Computed values

| Compound | Symmetry | System | Functional | Remark | Result |
|---|---|---|---|---|---|
| cubic gallium monoarsenide | #216 | cleavage along a (110) plane decorated with H interstitials, 8.8 H/nm² (2 per primitive 2D cell) in the cleavage plane, charge-neutral cell, interlayer spacing of 2.00 Å at the cut, both faces terminated by Ga and As | r2SCAN meta-GGA | the guests' form in the crystal is probably only metastable | traction (at a rigid opening of 0.25 Å) 11.3 GPa; traction (at a rigid opening of 0.45 Å) 14.8 GPa; traction (at a rigid opening of 0.6 Å) 15.4 GPa; traction (at a rigid opening of 0.65 Å) 15.4 GPa; traction (at a rigid opening of 0.9 Å) 14.0 GPa; traction (at a rigid opening of 1.4 Å) 8.68 GPa |
| TiN-capped fcc Ir(111) with a thin, melt-quenched cap | - | 45 atoms/nm² layer, averaged over 2 samples, 102 Å² surface cell | r2SCAN meta-GGA | not checked against measurements; a learned potential made the layer; so thin a layer can crystallize, which makes the result depend on the cell | fraction of reflected electrons that keep their in-plane wavevector 0.57; fraction of electrons reflected into another band 0.44 |
| the reaction CH2N* → CH2* + N* on Al/Co-terminated CoAl(110) | - | - | harmonic transition-state theory on rev-vdW-DF2 | this method missed its lab check on barriers | log10 of the forward rate constant in s⁻¹ (200 °C) -5.3; log10 of the forward rate constant in s⁻¹ (300 °C) -2.1; log10 of the forward rate constant in s⁻¹ (400 °C) 0.2; log10 of the backward rate constant in s⁻¹ (300 °C, per site at unit coverages) -1.2 |
| the gas-phase addition MoO2F2 + HCl → MoO(OH)ClF2 | - | - | ωB97X-D3(BJ) | - | H-Cl distance (broken bond, in the product) 3.16 Å; H-Cl Mayer bond order (broken bond, in the product) 0.00; Mo-Cl distance (new bond in the product) 2.29 Å; Mo-Cl Mayer bond order (new bond in the product) 1.02; H-O distance (new bond in the product) 0.97 Å; H-O Mayer bond order (new bond in the product) 0.94 |
| bare (001) surface of monoclinic HfO2 | - | surface Hf atom (bonded to 5 O, and to Cl of the adsorbate; 0.8 Å below the adsorbate-free surface's top heavy atom; Hf-O 1.98 to 2.53 Å, Hf-adsorbate Cl 2.57 Å) beside reacted BCl3 (split into BCl2 (on Hf and O) and Cl (on Hf)), adsorbate coverage of 0.95 per nm² | r2SCAN on r2SCAN+rVV10 geometries | the surface is metastable, as it has a lower form; other products may be lower | Bader charge of Hf (ground state) 2.58 e; Bader charge of Hf (with the core hole, counting its charge) 2.71 e |
| clean Mo(110) surface | - | reaction Mo(C6H6)2 → C12H11Mo* + H* (by C-H scission) at a full inhibitor layer of (dimethylamino)trimethylsilane (bound by SiMe3(NMe2) → SiC5H14N* + ½ H2; 2.0 per nm²), supercell area of 1.54 nm² | rev-vdW-DF2//r2SCAN+rVV10 | not checked against measurements; a structure isn't fully relaxed; the inhibitors move aside, over an unknown barrier | reaction energy (from the separated reactants to the adsorbed products) -0.55 eV |
| the gas-phase ion-pair formation e⁻ + Ti(MeCp)Cl3 → Ti(MeCp)Cl2⁺ + Cl⁻ + e⁻ | - | - | PBE0-D3(BJ)//ωB97X-D3(BJ) | not checked against measurements | thermochemical threshold energy at 0 K 7.63 eV |
| amorphous Si3N4 with 4.3 NH2 and 4.3 NH per nm² | - | reaction [C2H3O2]* + Ti(NMe2)4 → NMe2* + [C2H3O2]Ti(NMe2)3 (Ti(NMe2)4 = tetrakis(dimethylamido)titanium) at a full inhibitor layer of acetic acid (bound by AcOH + NH2* → C2H3O2* + NH3; 4.3 per nm²), 1.16 nm² cell, gas at 10 Pa | transition-state theory on optB88-vdW//r2SCAN+rVV10 | not checked against measurements; its edge-sharing tetrahedra may be unusually reactive; one patch of a glass that a learned potential made; the slab has a lower form; with estimated vibrations | log10 of the rate constant of the reaction from the adsorbed state in s⁻¹ (250 °C) -18.9 |